Simulation summary

Q: What does transition-state theory on rev-vdW-DF2//r2SCAN+rVV10 give for the reaction O-Ni(acac)* + H2O → O-Ni(OH)* + Hacac (co-reactant's ligand exchange; following O-H* + Ni(acac)2 → O-Ni(acac)* + Hacac; the grafted Ni is bonded to one O and one OH of the surface) on alpha-cristobalite SiO2 (101) surface, single silanol coverage 4.9 /nm² (in-plane supercell area 1.63 nm²) (remark: r2SCAN+rVV10 missed its lab check on barriers; the products lie above the transition state; the saddle may be that of another motion)?
A: The log10 of the rate of crossing the barrier in s⁻¹ (from the gas at 1 Torr, per free site, 100 °C) is -11.4, the log10 of the rate of crossing the barrier in s⁻¹ (from the gas at 1 Torr, per free site, 200 °C) is -8.5, the log10 of the rate of crossing the barrier in s⁻¹ (from the gas at 1 Torr, per free site, 300 °C) is -6.7, the log10 of the rate of crossing the barrier in s⁻¹ (from the gas at 1 Torr, per free site, 400 °C) is -5.3, the log10 of the rate constant of crossing the barrier in s⁻¹ (from the adsorbed state, 100 °C) is -8.3 and the log10 of the rate constant of crossing the barrier in s⁻¹ (from the adsorbed state, 200 °C) is -3.9.

Q: What does transition-state theory on HSE06-D3(BJ)//r2SCAN+rVV10 with a ωB97M-V cluster correction give for the reaction SnCl2(g) + H* → SnHCl2* (insertion in a surface bond) at a surface Ge atom on H-covered Ge(111) (1.25 nm² cell) (remark: not checked against measurements)?
A: The log10 of the rate of crossing the barrier in s⁻¹ (from the gas at 1 Torr, per free site, 300 °C) is -6.7, the log10 of the rate of crossing the barrier in s⁻¹ (from the gas at 1 Torr, per free site, 400 °C) is -5.5, the log10 of the rate of crossing the barrier in s⁻¹ (from the gas at 1 Torr, per free site, 500 °C) is -4.5, the log10 of the rate constant of crossing the barrier in s⁻¹ (from the adsorbed state, 300 °C) is -0.1, the log10 of the rate constant of crossing the barrier in s⁻¹ (from the adsorbed state, 400 °C) is 1.7 and the log10 of the rate constant of crossing the barrier in s⁻¹ (from the adsorbed state, 500 °C) is 3.1.